Computed values

Formula; Space group; System; Theory; Result
ZrMnO3; R3c; start: HSE06; G0W0 from HSE06; "G0W0 quasiparticle band gap with an HSE06 starting point 5.37 eV; minimum spin-conserving direct band gap (HSE06+G0W0) 5.39 eV; exchange splitting of the conduction band minimum from G0W0 on top of HSE06 0.00 eV; VBM spin splitting (G0W0, HSE06 starting point) 0.00 eV"
SnGaSb (21-30) surface; P63/mmc; -; r2SCAN+rVV10; vacuum work function 4.68 eV
Ni5Ca6LiN6; P2/m; -; r²SCAN; K_0 101 GPa
SrAgScTe3; Cmcm; -; r2SCAN+rVV10; "crystallographic density D_x 5.99 g/cm³; energy above the lowest-energy combination of other phases 36 meV/atom; cohesive energy 4.09 eV atom⁻¹"
NbMnP2O6; P1; -; r2SCAN+U+rVV10; magnetic moment 0.00 Bohr magnetons per atom
chalcopyrite BeSiAs2 (101) surface; I-42d; -; r2SCAN+rVV10; surface formation energy 1.22 J/m²
Ti4Co2N3; P4/mmm; -; anisotropic Eliashberg theory in PBEsol; T_c (aniso. Eliashberg) 1.9 K
ScLaC2; Pbam; -; r2SCAN+rVV10; magnetic moment 0.00 Bohr magnetons per atom